r2SCAN run on InAl2BO6 in Pnma, #62, (121)-oriented surface finished: γ_surf = 1.52 J/m²
r2SCAN+rVV10 run on L10 PdAg, (110)-oriented surface finished: γ_surf = 1.70 J/m²
r2SCAN run on cadmium telluride (CdTe), (110)-oriented surface finished: γ_surf = 0.27 J/m²
r2SCAN run on MgMo2Si2 in P4/mbm, #127, (110)-oriented surface finished: γ_surf = 2.24 J/m²
r2SCAN run on Mg8Zn3GaSe12 in Cm, (40-1) surface (remark: may be polar) finished: γ_surf = 0.53 J/m²
r2SCAN run on Ni2CuZn2Si in P4/mmm, #123, (102)-oriented surface, no spin finished: γ_surf = 1.55 J/m²
r2SCAN+rVV10 run on TlPa3O8 in P6_3/mmc, #194, (0001)-oriented surface (remark: may be polar) finished: γ_surf = 1.49 J/m²
r2SCAN run on Ba2AlNbO6 in P63/mmc, (10-12) surface (remark: may be polar) finished: γ_surf = 1.29 J/m²